With MACE-MPA-0 (machine-learned potential), we obtain for Au2 Sb1 Zn1 in R3m a mean atomic volume of 21.5 Å³ per atom.